Calculated properties

[rVV10] ScHCl [R-3m, No. 166], 2D sheet, 2 layers: DOS within ~0.2 eV of EF = 0.223 states/eV per atom